{"formula": "monoclinic NiF3", "sg": "C2/c, monoclinic", "xc": "r2SCAN+U", "largest atomic magnetic moment [μB]": 1.00, "net magnetization [T]": 0.27, "modulus of the electron spin polarization P(EF) [%]": 100}